[TASK] near-interface Zn_Al in an a-Al2O3/a-InGa3Zn2O8 stack, z = 2.0 Å into a-Al2O3 (z = 0 at interface 2), bonding neighbors: 4 O (remark: one site in one model; a metastable level in HSE06; the same calculation in HSE06 missed its lab check): ε(0/-1) − E_VBM, a-InGa3Zn2O8 = 0.53 eV
[r²SCAN] C on O's site with added H near the interface of amorphous HfO2 on amorphous InGa3Zn2O8, 0.1 Å into the amorphous HfO2 from interface 1 (remark: one site in one model; one charge is only metastable; the glass itself may hold the carrier; includes a wider rearrangement of the stack; its depth differs with its charge; the same calculation in HSE06 missed its lab check): ε(+5/+1) − E_VBM, a-InGa3Zn2O8 = 2.33 eV, ε(+2/+1) − E_VBM, a-InGa3Zn2O8 = 1.93 eV